Computed values

Fe2As2TeSe (space group P-1)
functional: DFT (PBEsol)
m_h* (harmonic average over directions): 1.130 m_0

MnFeHfGe2 (space group I-4m2)
functional: PET-OMat-S (machine-learned potential)
volume per atom: 15 Å³/atom

SnHgPb2TeSe3 (space group Pm), at 3 GPa
functional: DFT (r2SCAN)
longest Te–X distance (X = first-shell neighbor): 3.282 angstrom
ΔV/V: -6.315 %

InCuBr4 (space group I-4)
functional: DFT (PBEsol)
remark: doubtful
mean electronic dielectric constant ε_∞: 4.435
polarization-averaged long-wavelength refractive index: 2.106

C6H11NO5 (space group P1)
functional: rVV10
E_f: -0.6 eV/atom

RhNiMnTa (space group I-4m2)
functional: hybrid DFT (HSE06)
remark: doubtful: it relaxed to a cell whose proportions differ from the given one's by over 8%
net spin moment: 0.0 μB/atom

BiScCa2O6 (space group Fm-3m), on the lattice of Sr2ScBiO6
functional: hybrid DFT (HSE06)
computed smallest direct gap: 3.860 eV

HfCdCu2Se4 (space group Aem2)
functional: SG4
remark: doubtful: it includes the strain energy of another functional's geometry
E_f: -0.4 eV/atom

Na5H4F (space group R-3m), +0.5% biaxial strain in the (0001) plane
functional: DFT (PBEsol)
volume per atom: 14 Å³/atom

FeCo4Si2 (space group R-3m)
functional: PET-OMat-S (machine-learned potential)
volume per atom: 12 Å³/atom

Ga4NP2As (space group Pmm2)
functional: DFT (LDA)
E_f: -0.3 eV/atom

AlNiTlF6 (space group P312), +1.2% biaxial strain in the (0001) plane
functional: WC
largest on-site spin moment: 1.698 μ_B